| compound | symmetry | case | functional | remark | result |
|---|---|---|---|---|---|
| SrYMg4Co2 | Amm2 | on the lattice of SrYMg4Pt2 | DFT-LDA | - | DOS within ~0.2 eV of E_F 0.896 states/eV per atom; maximum local spin moment 0.001 μ_B; degree of spin polarisation around E_F -7.78 % |
| AgRh2 | P-3m1 | constrained to the Rh2Pd lattice | PBEsol+SOC | - | DOS within ~0.2 eV of E_F 1.105 states/eV per atom |
| AlSnMg6 | P4/mmm | - | vdW-DF2 | - | DOS within ~0.2 eV of E_F 0.437 states/eV per atom |
| tungsten(IV) oxide (WO2) | Fm-3m | - | r2SCAN+rVV10 | doubtful | DOS within ~0.2 eV of E_F 1.539 states/eV per atom |